DFT results

DFT (PBEsol) run on rhombohedral Sc2PBi(11-20) (R3m, No. 160), 3.7 Å film (remark: doubtful) finished: vacuum work function = 4.07 eV
r2SCAN+SOC run on monoclinic TiTa2Nb2(110) (C2/m, No. 12), 4.3 Å film finished: vacuum work function = 4.08 eV